Q: What does RPBE give for the Co(Al) defect in tetragonal zirconium trialuminide (Al3Zr) (space group I4/mmm, no. 139) (Al 4d site, D0_23 structure) (remark: it's magnetic in only some functionals)?
A: The μ_Co of the defect atom (local, > 0 if aligned with the cell moment) is 1.05 μB.